[PBE0-D3(BJ) on r²SCAN+rVV10 geometries] H-free amorphous silicon oxycarbide with 9 at.% C (Si42C10O64 model), one triplet O2 molecule, bottleneck of a single cell, ring of 10 Si + 1 C + 9 O, center 2.35 Å from nearest unperturbed host atom, min. contact O–O 2.49 Å (remark: not checked against measurements; the glass is a bond-switching model; the search can miss sites where the gas takes an electron or reacts): activation energy for permeation, from the gas phase to the top of the easiest path through the glass = 0.43 eV, percolation barrier for diffusion through the glass, measured from the deepest site = 0.67 eV
[rev-vdW-DF2 on r²SCAN+rVV10 geometries] amorphous Si28B6P4O75 (BPSG, 3 B : 2 P : 14 Si), one Cl2 molecule, guest in the most stable position of one cell, its centre 2.91 Å from the nearest atom of the empty glass, nearest guest–host pair Cl–O at 2.66 Å (remark: not checked against measurements; the glass is a bond-switching model): solution energy (relative to the free gas, negative if bound) = -0.39 eV
[LDA on r²SCAN+rVV10 geometries] unsupported (101) nanosheet comprising 5 cationic layers of orthorhombic Pca21-Hf0.5Zr0.5O2, polar axis along c, alternating Hf and Zr planes, clean surfaces (remark: not checked against measurements; includes the effect of the field from its faces' net charge; it may have no barrier to the lower form; only metastable): surface excess energy per unit area relative to the parent crystal, averaged over both sides = 1.967 J m⁻², relative energy ΔE referenced to monoclinic P21/c bulk = 947.1 meV per cation
[LDA on r²SCAN+rVV10 geometries] (111)-oriented polar orthorhombic Hf0.5Zr0.5O2 (space group Pca2_1) between short-circuited (0001)-oriented ruthenium electrodes, 6 cation planes thick, ordered alloy, hcp Ru strained to fit the film, abrupt single-domain model, polarization counted from cubic fluorite, with 1/2 N added for each outermost cation at its top interface, at the top electrode (remark: the same calculation in r2SCAN+rVV10 missed its lab check; includes any change in the interface's bonding): Φn(P away from electrode) − Φn(P toward electrode) = -0.05 eV
[HSE06 on r²SCAN geometries] amorphous InGaZnO4 of low density (4.75 g/cm³), 24 In atoms, defect-free, quenched sample 3 (remark: such values missed their lab check, which had only other elements; a learned potential made the glass): mean absolute ¹¹⁵In quadrupolar coupling constant C_Q over all sites = 217 MHz, mean absolute ¹¹⁵In quadrupolar coupling constant C_Q over the 3 sites coordinated by 4 O atoms = 313 MHz, mean absolute ¹¹⁵In quadrupolar coupling constant C_Q over the 17 sites coordinated by 5 O atoms = 204 MHz, mean absolute ¹¹⁵In quadrupolar coupling constant C_Q over the 4 sites coordinated by 6 O atoms = 201 MHz
[rev-vdW-DF2] CH2CCC on Co/Si-terminated CoSi(100): net charge of the adsorbed species by Bader analysis = -2.12 e, change in work function due to adsorption of one adsorbate per 1.17 nm² = -0.14 eV, largest harmonic frequency of the adsorbed species = 3099 cm⁻¹
[r²SCAN on r²SCAN+rVV10 geometries] dried amorphous SiO2, with strained, exposed Si and 1.4 free OH per nm², C atom (in C7H6O; bonded to 3 C) of reacted benzaldehyde (inserted into a surface Si-O bond), coverage 0.69 per nm² (remark: one small patch, and a learned potential made the glass; the surface is metastable, as it has a lower form; other products may be lower): ground-state q_Bader(C) = 0.01 e, Bader charge on core-ionised C, counting the hole's positive charge = -1.21 e, gain in QTAIM electron population of the adsorbate due to the core hole (exaggerates the charge transfer) = 0.12
[rev-vdW-DF2//r²SCAN+rVV10] Si(110), with one F on each top Si atom, etch step (*Si)SiF3 → *SiF + SiF2(g) (SiF2 leaving; once the site has reacted with 2 F2), 1.25 nm² cell (remark: not checked against measurements; may include the relief of strain in an etched pit): reaction energy (to the adsorbed products, before desorption) = 0.64 eV
[scalar-relativistic MP2] neutral Al atom interacting with a neutral Tc atom in vacuum, lowest electronic state found, relative to the separated-atom limit (remark: not checked against measurements; less sure, as one determinant describes the pair poorly): E_int at R = 1.5 Å = 9.328 eV
[optB88-vdW//rev-vdW-DF2] Ti(NH2)F3 on N/Ti-terminated TiN(100) (remark: the same calculation in rev-vdW-DF2 missed its lab check): formation energy relative to Ti(s), HF(g), NH3(g) and H2(g) = -8.46 eV
[r²SCAN+rVV10] rutile-structured TiO2 with Ti-site Ge substitution (1 in 8 f.u.), (101) film coherently strained to MoO2, space group P1 (remark: not checked against measurements): mean bond distance around Ti = 1.947 Å, shortest Ti bond length = 1.845 Å, ECoN(Ti) = 5.3, maximum displacement of titanium atoms from their ideal sites = 0.21 Å, mean bond distance around Ge = 1.904 Å, shortest Ge bond length = 1.875 Å
[r²SCAN+rVV10] β-Si3N4(0001) with 6.0 NH2 and 6.0 NH per nm², etch step (*N)SnF3 + HF(g) → *NH + SnF4(g) (HF breaking the last Sn-N back bond; once the site has reacted with 2 HF; Sn in place of the reacting Si atom; the site also has a dative bond to *NH; the site also has a dative bond to *NH2), 1.50 nm² cell: calculated band gap of the thin slab before the reaction step, including surface states = 4.09 eV, calculated post-step slab gap (thin slab, incl. surface states, free of gaseous products) = 3.88 eV